Simulation summary

We ran EAM (force field) on FePt2Ni5 (space group P4/mmm) (biaxial ε_∥ = -1.5%, (001) plane) and found that its E_strain is 3.005 meV/atom and its mean biaxial stress (tension positive) is -2.887 GPa. We ran SevenNet-l3i5 (machine-learned potential) on MoSiC2 (space group P63mc) (biaxial ε_∥ = -1%, (0001) plane) and found that its E_strain is 3.209 meV/atom and its mean biaxial stress (tension positive) is -4.511 GPa. When Al3P2As (space group Pmm2) (under +2.4% shear between [001] and [100]) is calculated with PBE, the ⟨d_NN⟩ is 2.395 Å, the minimum first-shell distance around P is 2.380 Å and the longest P–X distance (X = first-shell neighbor) is 2.413 Å. We ran PBE on Co2MnTi (space group Fm-3m) (same cell size and shape as Co2MnGa) and found that its magnetization M is 1.21 μB per atom. When GeCSi6 (space group Pm) is calculated with PBE, the electronic DOS in a window of about ±0.2 eV centered on the Fermi energy is 0.082 states/eV per atom. When an atomically thin sheet of AgP2BiSe6 is calculated with revPBE+D3(BJ), the electron band mass is 0.21 m_e. When Cr2IrB2 (space group Pnnm) is calculated with PBE, the average volume per atom is 9.7 Å³ per atom. We ran PET-OMAD-S (machine-learned potential) on ordered Hf0.5Zr0.5C (space group R-3m) (under +3.38% shear between [1-100] and [11-20]) and found that its E_strain is 6.586 meV/atom and its shear stress σ_s is 5.147 GPa.